Computed values

Within r2SCAN meta-GGA, V_Si^{×} in Zr6CoSi2 (zirconium cobalt silicide) (P31m) (27-atom cell) is found to have a density of states within about 0.4 eV of the Fermi level of 1.034 states/eV per atom. A neutral As vacancy in RbMnAs (P4/nmm) (24-atom cell) was studied in DFT-LDA (remark: doubtful: this method may have relaxed the cell to another structure than the given one), where its density of states within about 0.4 eV of the Fermi level equals 0.440 states/eV per atom, its spin polarisation near the Fermi level equals -2.27 %, its net spin moment of the cell equals 0.275 μB and its largest spin moment on one atom equals 4.048 μB. Sr3GaO (strontium gallium oxide) (Pm-3m) was studied in HSE12, where its density of states within about 0.4 eV of the Fermi level equals 0.554 states/eV per atom, its elastic constant C11 equals 36.71 GPa, its elastic constant C12 equals 45.87 GPa and its elastic constant C44 equals 35.94 GPa. Cr_Ti in AlB2-type TiB2 (25% Cr) was studied in PBEsol+SOC, where its density of states within about 0.4 eV of the Fermi level equals 0.297 states/eV per atom, its net spin moment of the cell equals 1.113 μB, its largest spin moment on one atom equals 1.108 μB and its largest orbital moment on one atom, in size equals 0.003 μB. Within r2SCAN meta-GGA, F_C in Zr2C (zirconium carbide) (C2/m) (1 in 12) is found to have a density of states within about 0.4 eV of the Fermi level of 0.598 states/eV per atom. Within r2SCAN meta-GGA, V substituting for Ti in TiCo (Pm-3m) (1 in 16) is found to have a density of states within about 0.4 eV of the Fermi level of 0.600 states/eV per atom, a spin polarisation near the Fermi level of 63.86 %, a net spin moment of the cell of 15.45 μB and a largest spin moment on one atom of 1.393 μB. Within BEEF-vdW, Zn_i^{×} in La2Pd3ZnGe4 (lanthanum palladium zinc germanide) (P-4m2) (30-atom cell) is found to have a density of states within about 0.4 eV of the Fermi level of 0.395 states/eV per atom. Rh_V^{×} (site 2 of 4) in V15Rh intermetallic (Pm-3m) (32-atom cell) was studied in MS-B86bl, where its density of states within about 0.4 eV of the Fermi level equals 1.264 states/eV per atom. Co substituting for Ni (next to 8 Ni and 4 V) in V4Ni5 (I4/mmm) (1 in 15) was studied in HISS, where its density of states within about 0.4 eV of the Fermi level equals 0.642 states/eV per atom. Within optB86b-vdW, V_Te^{×} (site 3 of 3) in MoZrSeTe3 (P3m1) (24-atom cell) (remark: doubtful: the average over energy may be far from the value at the Fermi level itself, and can even change the other way) is found to have a density of states within about 0.4 eV of the Fermi level of 0.320 states/eV per atom. Within DFT-LDA, Te_Y^{×} (5-fold site) in Y8CTe3S3 (R-3m) (30-atom cell) is found to have a density of states within about 0.4 eV of the Fermi level of 0.441 states/eV per atom. Sr3Ta2O7 (strontium tantalum oxide) (I4/mmm) was studied in DFT (PBEsol), where its density of states within about 0.4 eV of the Fermi level equals 0.217 states/eV per atom. Within r²SCAN+SOC, Cd_In in Zr5In intermetallic (P-62m) (1 in 6) is found to have a density of states within about 0.4 eV of the Fermi level of 0.905 states/eV per atom. V_Sr^{×} (site 2 of 2) in Sr3TiFe2O9 (strontium titanium iron oxide) (P-3m1) (45-atom cell) was studied in HSE06 hybrid DFT, where its density of states within about 0.4 eV of the Fermi level equals 0.032 states/eV per atom, its spin polarisation near the Fermi level equals 7.74 %, its net spin moment of the cell equals 22 μB and its largest spin moment on one atom equals 3.978 μB. Within vdW-DF-C09, Co_Ir in LaCuIrGe2 (lanthanum copper iridium germanide) (I-4m2) (1 in 5) is found to have a density of states within about 0.4 eV of the Fermi level of 0.661 states/eV per atom, a spin polarisation near the Fermi level of -7.83 %, a net spin moment of the cell of 1.393 μB and a largest spin moment on one atom of 1.015 μB. Ti substituting for V (4-fold site) in V3C2 (Cmcm) (1 in 18) was studied in HISS, where its density of states within about 0.4 eV of the Fermi level equals 0.286 states/eV per atom.